| Compound | Case | Functional | Remark | Transition level ε(0/-1) measured down from the CBM [eV] | Transition level ε(0/-1) measured from the VBM [eV] |
|---|---|---|---|---|---|
| amorphous indium zinc oxide (In:Zn = 1:1 in atomic ratio) with interstitial oxygen | at a site where it rests at charge 0 as a peroxide ion, with O bonded to Zn at 1.99 Å, In at 2.13 Å, Zn at 2.46 Å, and O bonded to Zn at 1.94 Å, In at 2.42 Å | r²SCAN | a learned potential made the glass; not checked against measurements, and a related check on crystals missed; a single hole may be bound too weakly; one site in one model; a lower form of another sort isn't counted | 0.42 | 0.37 |